First-principles data

Q: What does transition-state theory on PBEsol give for an isolated Mn adatom at a close-packed step edge of Ta(110) (remark: the same calculation in r2SCAN+rVV10 missed its lab check on barriers; functionals disagree on its spin; the prefactor is assumed, and may be tenfold off)?
A: The step-down rate per path via exchange with a step-edge atom at 25 °C is 87000 s⁻¹, the step-down rate per path via exchange with a step-edge atom at 100 °C is 2.7e+06 s⁻¹, the step-down rate per path via exchange with a step-edge atom at 250 °C is 1.4e+08 s⁻¹ and the step-down rate per path via exchange with a step-edge atom at 400 °C is 1.2e+09 s⁻¹.

Q: What does transition-state theory on r2SCAN+rVV10 with PBEsol's prefactor give for a single Mg atom adsorbed at the B step edge (triangular microfacet) of Hf(0001) (remark: this method missed its lab check on barriers; the slab's magnetism may be an artefact; the prefactor is assumed, and may be tenfold off)?
A: The step-down rate per path via exchange with a step-edge atom at 25 °C is 2.7e-05 s⁻¹, the step-down rate per path via exchange with a step-edge atom at 100 °C is 0.072 s⁻¹, the step-down rate per path via exchange with a step-edge atom at 250 °C is 590 s⁻¹ and the step-down rate per path via exchange with a step-edge atom at 400 °C is 87000 s⁻¹.